Computed values

Ba2AgCu (space group R3m), (11-20) surface, 4.6 Å film by SG4 -> work function 2.48 eV
CoCu2Al2 (space group I4mm), (110) facet, d_slab = 4.2 Å by r2SCAN -> work function 4.63 eV
Sn3BiTe4 (space group R-3m), (10-10) surface, 6.6 Å film by LDA (remark: doubtful) -> work function 4.35 eV
MoAl, (100) surface slab, approximately 8 Å thick by r2SCAN -> work function 4.11 eV
Li3NdBi2 (space group P-3m1), (10-10) surface, 4.0 Å film by PBEsol+SOC -> work function 3.27 eV
VCuAl (space group P4/nmm), (100) facet, d_slab = 7.6 Å by PBEsol -> work function 3.88 eV
Y4AsTe3 (space group I4/mmm), (100) facet, d_slab = 12.0 Å by r2SCAN -> work function 3.02 eV
Pt3Pd2, (110) surface slab, approximately 8 Å thick, {100} in cubic notation, with gold replacing the outermost palladium by HSE06 -> work function 5.54 eV
Ag5Cu3 (space group I4mm), (100) surface, 9.9 Å film by WC -> work function 4.26 eV
Cu8Al, (100) surface slab, approximately 8 Å thick, {110} in cubic notation, with nickel replacing the outermost copper by SOGGA -> work function 4.58 eV
PdSeO3, H substituting for O (3-fold site) in a sheet, 1 in 18 by PBEsol (remark: doubtful) -> work function 4.91 eV
Mg4La2NiAu (space group Amm2), (010) facet, d_slab = 11.0 Å by HSE06 -> work function 3.17 eV